Computed values

When Cl–H bond cleavage in adsorbed HCl, leaving Cl* and H*, on Mo3Si(110) with Si termination is calculated with optB88-vdW//rev-vdW-DF2 (remark: not checked against measurements), the reaction energy at infinite separation of the adsorbed species is -0.83 eV. We ran RPBE//rev-vdW-DF2 on the step Si2H6* + F* → SiH3SiH2* + HF* on the Si-terminated (112) facet of the tetragonal phase of WSi2 (remark: not checked against measurements) and found that its reaction energy at infinite separation of the adsorbed species is 0.77 eV. When the reaction Ga-O + HF → Ga-F + H-O of one molecule with one Ga-O bond in amorphous InGaZnO4 (lowest found in a search over such bonds) is calculated with r²SCAN on r²SCAN+rVV10 geometries (remark: the same calculation in r2SCAN+rVV10 missed its lab check on reaction energies; a learned potential made the glass; the search is unsure in glasses with a metal; the attacked bond doesn't fully break), the energy of the product minus that of the free molecule plus the empty glass is -1.29 eV. When the reaction Ru(chd)(CO)3* → Ru(CO)3* + chd* on Ru(0001) (chd: 1,3-cyclohexadiene) is calculated with rev-vdW-DF2 (remark: this method puts whole depositions too far uphill), the reaction energy at infinite separation of the adsorbed species is -0.57 eV.